DFT results

According to r2SCAN, Cd2Ge2AsP3 [C2, No. 5] has a hole effective mass at 18° from the a* axis of 0.17 m_e, a hole eff. mass (b direction) of 0.42 m_e and a valence-band hole effective mass at an angle of 18° to c of 0.52 m_e.
At the r2SCAN level, Ca2Au3ZnSi4 [P-4m2] shows a total DOS at the Fermi energy calculated with SOC of 0.26 per eV per atom.
At the r2SCAN level, Zr2B [Cmcm, No. 63] shows an ε′(633 nm) of -2.9 and an imaginary part of the dielectric function at 633 nm of 16.
At the r2SCAN level, Ag2Ga3Sn [Cmcm, No. 63] shows an imaginary dielectric function ε2 (interband only) at 0.5 eV of 172, an imaginary dielectric function ε2 (interband only) at 0.75 eV of 122, an imaginary dielectric function ε2 (interband only) at 1 eV of 84, an imaginary dielectric function ε2 (interband only) at 1.25 eV of 58, an imaginary dielectric function ε2 (interband only) at 1.5 eV of 40 and an imaginary dielectric function ε2 (interband only) at 2 eV of 25.
At the r2SCAN level, CaYNi2 [Amm2, No. 38] shows an unscreened Drude plasma energy of 3.41 eV, a minimum Drude plasma frequency over polarization directions of 2.27 eV, an energy of the lowest-lying plasmon of 8.02 eV, a plasmonic figure of merit −ε′/ε″ at 633 nm of 0.15, a solar absorptivity of the opaque material of 43 % and a VLT (10 nm film) of 27 %.
At the r2SCAN level, La5AuGe3 [P-62m, No. 189] shows an enthalpy of formation of -0.84 eV atom⁻¹.
According to r2SCAN, CrPd6Te [P4/mmm, No. 123] has a bulk elastic modulus of 156 GPa.
According to r²SCAN+rVV10, La2AlSb4 [P-4m2] has an average interband ε₂ between 800 and 2500 nm of 16.
At the HSE06 level, TlOs(SO4)2 [C2/m, No. 12] shows a theoretical bandgap of 2.24 eV.
At the r2SCAN level, CaCu9Sn4 [I4/mcm, No. 140] shows a g(EF) of 0.19 per eV per atom.
According to r²SCAN+rVV10, Sr2YTe3 [C2/m, No. 12] has a maximum ρλ over the transport axes of 33.5 ×10⁻¹⁶ Ω m².
According to r2SCAN, La5In2Si2 [Cmce, No. 64] has a g(EF) of 0.89 per eV per atom.